{"formula": "diffusion of molybdenum along the Σ3 (112)[1-10] symmetrical tilt grain boundary in face-centered cubic rhodium", "xc": "r2SCAN meta-GGA", "remark": "this method missed its lab check", "migration energy of the substitutional molybdenum–rhodium vacancy complex along [1-10] [eV]": 1.24, "migration energy of the substitutional molybdenum–rhodium vacancy complex along [11-1] [eV]": 1.36, "E_m of the Mo interstitial/interstitialcy along [1-10] [eV]": 0.80, "E_m of the Mo interstitial/interstitialcy along [11-1] [eV]": 0.85}
{"formula": "Mo diffusion along the Rh(111)/Ti-terminated TiN(111) coincidence interface", "case": "16:13 heterointerface supercell, azimuthal angle 13.9°, misfit strain of -0.4% and -0.4% accommodated in TiN", "xc": "RPBE", "remark": "the same calculation in r2SCAN missed its lab check; an idealized interface; metastable, as the host can rebuild around the defect", "migration energy of the substitutional molybdenum–rhodium vacancy complex along [-101] [eV]": 2.13, "migration energy of the substitutional molybdenum–rhodium vacancy complex along [1-21] [eV]": 2.13}